| crystal | symmetry | method | formation energy [eV per atom] |
|---|---|---|---|
| BaPtP | P-6m2 | r²SCAN | -1.2 |